When Ni₂PdPtSi₂ (P4mm) is calculated with DFT-LDA, the density of states N(E) averaged over approximately EF ± 0.2 eV is 0.157 states/eV per atom.